DFT results

Q: What does DFT-r2SCAN give for orthorhombic La₂Ni₃Si₆ (space group Cmmm, No. 65)?
A: The E_form is -0.7 eV atom⁻¹.

Task: estimate the r2SCAN+rVV10 result for hexagonal Ca₆PtTe₂ (space group P6̄2m, No. 189).
Answer: E_form -1.0 eV atom⁻¹

Q: What does DFT-r2SCAN give for hexagonal SrIn₃ (space group P6₃/mmc, No. 194)?
A: The E_form is -0.4 eV atom⁻¹.

Q: What does r2SCAN+U give for tetragonal Rb₃WF₇ (space group P4/mbm, No. 127)?
A: The E_form is -2.9 eV atom⁻¹.

Task: estimate the r2SCAN+rVV10 result for Na6AtBr5 (space group C2/m).
Answer: E_form -1.7 eV atom⁻¹

Q: What does r2SCAN+rVV10 give for Fr2PSe5 (space group P-1)?
A: The E_form is -0.8 eV atom⁻¹.

Q: What does DFT-r2SCAN give for Ba8Y4Cu12O27 (space group C2/m)?
A: The E_form is -2.1 eV atom⁻¹.

Q: What does r2SCAN+rVV10 give for monoclinic K₃BiBr₆ (space group P2₁/c, No. 14)?
A: The E_form is -1.5 eV atom⁻¹.

Task: estimate the r2SCAN+rVV10 result for trigonal NaLiNpBr₆ (space group P3̄1c, No. 163).
Answer: E_form -1.7 eV atom⁻¹

Q: What does DFT-r2SCAN give for YPd2Zn (space group P63/mmc)?
A: The E_form is -0.8 eV atom⁻¹.

Task: estimate the DFT-r2SCAN result for Mg5Rh2Pd (space group Pbam).
Answer: E_form -0.5 eV atom⁻¹

Q: What does DFT-r2SCAN give for orthorhombic Ag₇Ga₂Al₂ (space group Imm2, No. 44)?
A: The E_form is 0.0 eV atom⁻¹.

Q: What does r2SCAN+rVV10 give for monoclinic Ca₂PuI₆ (space group C2/m, No. 12)?
A: The E_form is -1.7 eV atom⁻¹.

Q: What does DFT-r2SCAN give for LaNiGe2Si (space group I4mm)?
A: The E_form is -0.6 eV atom⁻¹.

Q: What does r2SCAN+rVV10 give for Ag4BeCl6 (space group Cc)?
A: The E_form is -0.9 eV atom⁻¹.

Q: What does DFT-r2SCAN give for tetragonal Ca₅Au₂In (space group I4/mcm, No. 140)?
A: The E_form is -0.7 eV atom⁻¹.

Q: What does DFT-r2SCAN give for ZrNb4 (space group C2/m)?
A: The E_form is 0.1 eV atom⁻¹.

Task: estimate the r2SCAN+U result for orthorhombic Ag₂FeO₄ (space group Fddd, No. 70).
Answer: E_form -0.6 eV atom⁻¹

Task: estimate the r2SCAN+rVV10 result for C14H10Ag2N2O9 (space group C2/c).
Answer: E_form -0.3 eV atom⁻¹

Task: estimate the r2SCAN+rVV10 result for monoclinic Tl₅I₅Br (space group C2/m, No. 12).
Answer: E_form -0.6 eV atom⁻¹

Q: What does r2SCAN+rVV10 give for orthorhombic Rb₂GaSb₂ (space group Pnma, No. 62)?
A: The E_form is -0.5 eV atom⁻¹.

Task: estimate the DFT-r2SCAN result for Hf5CrSb2 (space group I4/mcm).
Answer: E_form -0.4 eV atom⁻¹

Task: estimate the DFT-r2SCAN result for orthorhombic MgCr₆Ge₆ (space group Amm2, No. 38).
Answer: E_form 0.0 eV atom⁻¹

Q: What does DFT-r2SCAN give for Sc2Rh3Al (space group P4/mmm)?
A: The E_form is -1.1 eV atom⁻¹.